- tetragonal Fe<sub>3</sub>PtNi<sub>3</sub> intermetallic (space group I4mm, #107), (100) slab, film 3.8 angstroms in thickness: DFT (PBEsol) (remark: doubtful: the cell's symmetry or starting geometry may have kept it from a lower structure) work function 4.53 eV
- tetragonal VCo<sub>8</sub> intermetallic (space group I4/mmm, #139), (110) slab, film 10.4 angstroms in thickness: MACE-MPA-0 (machine-learned potential) surface energy 2.68 J/m²